{"compound": "Ag substituting for Sc at the Σ5 (210)[001] symmetric tilt grain boundary in L12 Al3Sc", "system": "0.89 solute atoms per nm²", "method": "RPBE", "remark": "not checked against measurements", "segregation energy from the same sort of site in bulk Al3Sc (negative if bound) (most stable site) [eV]": -0.90}